We ran DFT (r2SCAN) on trigonal NaTi2Se3 [No. 164] and found that its enthalpy of formation is -1.3 eV per atom.
When orthorhombic TiMnAs [No. 62] is calculated with DFT (r2SCAN), the net magnetic moment μ is 0.7 μ_B/atom.
As measured, NaBF4 (ferruccite, Cmcm) has a density of 2.496 g/cm³. We ran hybrid DFT (HSE06) on NaBF4 [I-42m] and found that its calculated Eg^dir is 10.67 eV, its crystal density is 2.50 g/cc and its E_hull (compound itself excluded from the hull) is 8 meV atom⁻¹.
When CsMnO2 [I-4] is calculated with r2SCAN+U, the crystal density is 4.83 g/cc and the N(EF) is 0.247 per eV per atom.